At the GGA-PBEsol level, a neutral vacancy on the Te sublattice (next to 3 Pb and 3 Sn) in monoclinic Pb3CdSn2Te6 (Pm) (24-atom supercell) shows an average outward displacement of the defect's nearest neighbors of -0.135 Å and a maximum atomic displacement in the host lattice of 0.575 Å.